- BiO(NO3) (space group Aem2), spin polarization neglected: r2SCAN+rVV10 ΔHf -0.77 eV per atom
- NaZr8Al2Sn4N4 (space group Pm): DFT (r2SCAN) ΔHf -1.01 eV per atom
- Li2TlMgSbSe4 (space group P63mc): r2SCAN+rVV10 ΔHf -0.94 eV per atom
- PbBi25MnThSe18S3 (space group P1): r2SCAN+rVV10 ΔHf -0.42 eV per atom
- CrAl3C3 (space group P63/mmc): DFT (r2SCAN) ΔHf -0.12 eV per atom
- LiTiSiO4 (space group P4122): hybrid DFT (HSE06) ΔHf -2.84 eV per atom
- ScS2 (space group Immm): DFT (r2SCAN) ΔHf -1.72 eV per atom
- Y23Ir20 (space group R-3m): DFT (r2SCAN) ΔHf -0.87 eV per atom